According to hybrid DFT (HSE06), PaBr₃Cl (#63) has a computed band gap of 2.95 eV.

According to hybrid DFT (HSE06), MnCrSnO6 (P42nm) has a computed band gap of 2.21 eV.

According to DFT (r2SCAN), Zr₃TlIn₂ (#123) has a computed band gap of 0.00 eV.

At the DFT (r2SCAN) level, MnAu₄Bi (#123) shows a computed band gap of 0.00 eV.

At the hybrid DFT (HSE06) level, Y[B(OH)₄](SO₄)·2H₂O (#2) shows a computed band gap of 7.50 eV.

According to hybrid DFT (HSE06), Sb₈Te₉ (#166) has a computed band gap of 0.00 eV.

At the r2SCAN+rVV10 level, C₁₆H₁₃Cl₅CoN₄ (#2) shows a computed band gap of 0.38 eV.

At the DFT (r2SCAN) level, β-Zr₂O(PO₄)₂ shows a computed band gap of 4.88 eV.